formula  symmetry  functional  result
MoNiB  Pnma  r2SCAN  Mo 4d PDOS at EF (states/eV/Mo atom) 0.78; Ni 3d PDOS at EF (states/eV/Ni atom) 0.76; B 2p PDOS at EF (states/eV/B atom) 0.18
Ca3Ni2O7  Cmc2_1  r2SCAN+U  Ca 3d PDOS at EF (states/eV/Ca atom) 0.014; Ni 3d PDOS at EF (states/eV/Ni atom) 0.044; O 2p PDOS at EF (states/eV/O atom) 0.21
Hf6ZnIn5  Cmmm  r2SCAN  Hf 5d PDOS at EF (states/eV/Hf atom) 0.95; Zn 3d PDOS at EF (states/eV/Zn atom) 0.018; In 5s PDOS at EF (states/eV/In atom) 0.009; In 5p PDOS at EF (states/eV/In atom) 0.20
Cr2SnTe4  Fd-3m  r2SCAN+rVV10  Cr 3d PDOS at EF (states/eV/Cr atom) 0.74; Sn 5s PDOS at EF (states/eV/Sn atom) 0.32; Sn 5p PDOS at EF (states/eV/Sn atom) 0.35; Te 5s PDOS at EF (states/eV/Te atom) 0.054; Te 5p PDOS at EF (states/eV/Te atom) 0.41
AgSn2GeAs4  I-42m  r2SCAN+rVV10  Ag 4d PDOS at EF (states/eV/Ag atom) 0.035; Sn 5s PDOS at EF (states/eV/Sn atom) 0.17; Sn 5p PDOS at EF (states/eV/Sn atom) 0.19; Ge 4s PDOS at EF (states/eV/Ge atom) 0.11; Ge 4p PDOS at EF (states/eV/Ge atom) 0.073; As 4s PDOS at EF (states/eV/As atom) 0.052
RhIr5B4  C2/m  r2SCAN  Rh 4d PDOS at EF (states/eV/Rh atom) 0.55; Ir 5d PDOS at EF (states/eV/Ir atom) 0.44; B 2p PDOS at EF (states/eV/B atom) 0.067
Ca3Ni2In3  C2/m  r2SCAN  Ca 3d PDOS at EF (states/eV/Ca atom) 0.25; Ni 3d PDOS at EF (states/eV/Ni atom) 0.46; In 5s PDOS at EF (states/eV/In atom) 0.045; In 5p PDOS at EF (states/eV/In atom) 0.48
PaNiBN  P4/nmm  r2SCAN  Pa 6d PDOS at EF (states/eV/Pa atom) 0.19; Pa 5f PDOS at EF (states/eV/Pa atom) 0.66; Ni 3d PDOS at EF (states/eV/Ni atom) 0.24; B 2p PDOS at EF (states/eV/B atom) 0.12; N 2p PDOS at EF (states/eV/N atom) 0.024
Y5ZrRu6  Immm  r2SCAN  Y 4d PDOS at EF (states/eV/Y atom) 0.35; Zr 4d PDOS at EF (states/eV/Zr atom) 0.40; Ru 4d PDOS at EF (states/eV/Ru atom) 0.45
Ca3Pt2P3  Cmcm  r2SCAN  Ca 3d PDOS at EF (states/eV/Ca atom) 0.16; Pt 5d PDOS at EF (states/eV/Pt atom) 0.25; P 3p PDOS at EF (states/eV/P atom) 0.29
Yb4Mn2Sn5  C2/m  r2SCAN  Yb 5d PDOS at EF (states/eV/Yb atom) 0.20; Yb 4f PDOS at EF (states/eV/Yb atom) 1.36; Mn 3d PDOS at EF (states/eV/Mn atom) 0.24; Sn 5s PDOS at EF (states/eV/Sn atom) 0.024; Sn 5p PDOS at EF (states/eV/Sn atom) 0.19
Mg2Pd8P  P4/mmm  r2SCAN  Pd 4d PDOS at EF (states/eV/Pd atom) 0.33; P 3p PDOS at EF (states/eV/P atom) 0.32